{"formula": "monoclinic ZrO2", "sg": "P21/c", "case": "La on Zr's site, charge 0, spin 1/2, about C1 symmetry, nucleus: La with 7 O at 2.25 to 2.44 Å, part of the defect, 2.37 Å from the atom with the most spin", "xc": "PBEsol on HSE06 geometries", "remark": "a lower, rearranged state exists", "net spin within the atom's Voronoi cell [electrons]": 0.027}
{"formula": "wurtzite-phase ZnO(0001) hydroxylated to a coverage of 5.6 bridge-bonded OH per nm²", "case": "butanethiol adsorbed, 1.08 nm² supercell", "xc": "optB88-vdW//r2SCAN+rVV10", "remark": "not checked against measurements; includes a rearrangement of the surface; the polar slab has an unscreened field", "molecular adsorption energy (negative if bound) [eV]": -0.86}
{"formula": "metathesis reaction Si(CH3)4 + Zn(C2H5)2 → Si(CH2CH3)(CH3)3 + Zn(C2H5)(CH3) in the gas phase", "xc": "ωB97X-D3(BJ)", "ΔSr(T = 298 K, P = 1 bar) [J/(mol K)]": 23.3, "ZPE correction to ΔH_rxn [kJ mol⁻¹]": -0.6}
{"formula": "ordered Ga0.125Al0.875N", "sg": "Cm", "case": "Sb atom occupying an Al lattice site, chemically ordered alloy, 4b site, 4 N neighbors, mean bond length 1.89 Å", "xc": "HSE06", "minimum Sb–N interatomic distance in charge state -2 [Å]": 2.15, "Sb displacement from the ideal lattice site, charge state -2 [Å]": 0.41}
{"formula": "β-Si3N4(0001), surface coverage 6.0 NH2 nm⁻² and 6.0 NH nm⁻²", "case": "reaction N-H* + SiH2Cl2 → N-SiH2Cl* + HCl (first ligand exchange), 1.50 nm² surface cell", "xc": "ωB97M-V//r2SCAN+rVV10", "remark": "not checked against measurements", "adsorption energy of the reactant before it reacts (negative values mean binding) [eV]": -0.54, "reaction energy from separated reactants to separated products [eV]": 0.01, "ΔE_rxn from the separated reactants to the separated products, at the most favourable site found [eV]": -0.08, "E_rxn with the gaseous product still adsorbed, relative to the separated reactants [eV]": -0.63, "desorption energy of the gas-phase product [eV]": 0.63}
{"formula": "heavily doped InP (F-43m) with 1.56% substitution of P by Te ([Te] = 3.1×10²⁰ cm⁻³)", "case": "periodically arranged neutral impurities, cell dimensions from r2SCAN+rVV10 for the undoped crystal, no spin-orbit interaction", "xc": "TASK on r2SCAN geometries", "remark": "not checked against measurements; the sampled k-points may miss some valleys", "penetration of the Fermi level into the conduction band of the impurity-free host with as many electrons in a uniform positive background [eV]": 0.643}
{"formula": "low-density a-InGaZnO4 (ρ = 4.75 g/cm³)", "case": "In atom (with a share of the trapped electrons; neighbours O at 2.08, 2.17, 2.27 and 2.54 Å; nearest metal Ga at 2.61 Å; 1.46 Å from the defect) at an O vacancy (charge 0; the missing O was bonded to 2 In and 1 Ga; nearest metals In at 1.5 Å, Ga at 1.9 Å, Zn at 3.0 Å, In at 3.1 Å and Ga at 3.4 Å)", "xc": "r2SCAN", "remark": "such values missed their lab check, which had only other elements; a learned potential made the glass; includes a lasting rearrangement of the glass; the sign means little, as η is near 1", "quadrupole coupling constant C_Q of ¹¹⁵In [MHz]": -347, "quadrupole asymmetry parameter η": 0.97}
{"formula": "gas-phase dissociative electron attachment e⁻ + MoCp2Br → MoCp2 + Br⁻", "xc": "ωB97M-V//ωB97X-D3(BJ)", "remark": "not checked against measurements", "thermochemical threshold at 0 K [eV]": -0.36}
{"formula": "antipolar Pbca HfO2 (211) slab in vacuum (5 cation layers)", "case": "indices referred to a 10.0 × 5.2 × 5.0 Å cell, in-plane lattice parameters optimized, as-cut areas used, clean surfaces", "xc": "r2SCAN+rVV10", "remark": "the same calculation in HSE06 missed its lab check; the k-mesh can miss a band edge", "ionization energy from the bulk VBM averaged over both surfaces [eV]": 7.61}
{"formula": "gas-phase proton-transfer reaction WF6 + N2H4 → W(NH2NH)F5 + HF", "xc": "ωB97X-D3(BJ)", "length of the newly formed W–N bond in the first product [Å]": 1.98, "Mayer's bond order for the new tungsten-nitrogen bond in the first-listed product": 1.60, "net atomic charge of W in the first product by Hirshfeld partitioning [e]": 0.84, "distance between the newly bonded H and F atoms in the second product [Å]": 0.93, "H-F Mayer BO (bond formed, product 2)": 0.97}
{"formula": "reaction of adsorbed cyclo[CCHCHCHCHCH] with adsorbed O to adsorbed cyclo[CCCHCHCHCH] and OH on Rh(211)", "xc": "RPBE//rev-vdW-DF2", "remark": "not checked against measurements", "ΔrE for separately adsorbed species [eV]": -0.11}
{"formula": "a-SiO2 (4.1 OH/nm²)", "case": "reaction O-[C3H9Si]* + HfI4 → O-HfI3* + [C3H9Si]I at a full inhibitor layer of (dimethylamino)trimethylsilane (bound by SiMe3(NMe2) + H* → SiC3H9* + C2H7N; 2.8 per nm²), less one molecule per cell,, 1.45 nm² supercell", "xc": "rev-vdW-DF2//r2SCAN+rVV10", "remark": "not checked against measurements; an unconfirmed saddle; one patch of a glass that a learned potential made; the slab has a lower form", "transition-state energy relative to the separated reactants [eV]": 1.72, "energy barrier with respect to the adsorbed state [eV]": 2.20}
{"formula": "gas-phase reaction SnH3(hmds) → SnH2 + SiMe3(NHSiMe3)", "case": "hmds: bis(trimethylsilyl)amido", "xc": "transition-state theory on PBE0-D3(BJ)", "remark": "not checked against measurements", "common logarithm of the unimolecular rate coefficient in the high-pressure limit (s⁻¹), 200 °C": -7.7, "common logarithm of the unimolecular rate coefficient in the high-pressure limit (s⁻¹), 300 °C": -4.1, "common logarithm of the unimolecular rate coefficient in the high-pressure limit (s⁻¹), 400 °C": -1.5}
{"formula": "the gas-phase dissociation Si(NMe2)2(NEtMe)⁺ → Si(NMe2)2 + NEtMe⁺ (rearranged)", "xc": "ωB97M-V//ωB97X-D3(BJ)", "remark": "not checked against measurements", "energy of dissociation at 0 K [eV]": 2.31}
{"formula": "polar orthorhombic HfO2 whose cation sites are 3.12% Gd and 3.12% Sc, with 1.56% of the O sites vacant to compensate", "case": "0 GPa, one Hf30GdScO63 quasirandom supercell, lowest of the unconstrained ferroelectric switching paths found, 32 formula units", "xc": "PBEsol", "remark": "not checked against measurements", "ferroelectric switching energy barrier [meV per formula unit]": 48.0}
{"formula": "amorphous Ga-Zn oxide (Ga:Zn = 2:1)", "case": "Ga atom (with a share of the trapped electrons; neighbours O at 1.91, 2.02 and 2.04 Å; nearest metal Zn at 2.63 Å; 1.41 Å from the defect) at an O vacancy holding one H (charge -1; as H on metal; the missing O was bonded to 2 Ga and 1 Zn; nearest metals Ga at 1.4 Å, Zn at 1.5 Å, Ga at 2.1 Å, Zn at 3.1 Å and Ga at 3.3 Å)", "xc": "r2SCAN", "remark": "not checked against measurements; a learned potential made the glass; metals trap two of the electrons, and in HSE06 such forms are almost never as stable as charge +1; without the cell's charged background, about 0.2 eV higher per unit of positive charge; with the core hole its sign may differ", "initial-state ΔBE(Ga 1s) vs. the Ga mean in the defect-free film [eV]": -0.30, "ΔEB(Ga 1s, initial state) with respect to the same site in the defect-free cell [eV]": -0.19}